Simulation summary

TiVSn2S8 (P2/m) by DFT-LDA => magnetization M 0.06 Bohr magnetons per atom
Ba2MgPd4In3 (C222), Sr_Ba, substitution level 1/6 by PET-OMat-S (machine-learned potential) => substitutional energy -0.07 eV